First-principles data

Formula & Symmetry & System & Functional & Remark & Principal ¹¹⁵In hyperfine coupling constant of smallest magnitude [MHz] & Principal ¹¹⁵In hyperfine coupling constant of intermediate magnitude [MHz] & Largest-magnitude principal value of the ¹¹⁵In hyperfine tensor [MHz] \\
\hline
zinc blende indium(III) phosphide & F-43m, cubic & O_P–V_In pair, charge -1, spin 1/2, about Cs symmetry, nucleus: In with 4 P at 2.55 to 2.57 Å, 2.55 Å from the atom with the most spin & HSE06 & the isotropic part lacks core polarization & -98.0 & -98.9 & -103 \\
bixbyite indium sesquioxide & - & point defect Tc_In, charge +2, spin 1, on the In site with 6 O at a mean 2.19 Å, about C2 symmetry, nucleus: In with 6 O at 2.10 to 2.37 Å, 3.41 Å from the atom with the most spin, mean of 2 alike & HSE06 & the isotropic part lacks core polarization & 38.5 & 38.8 & 43.1 \\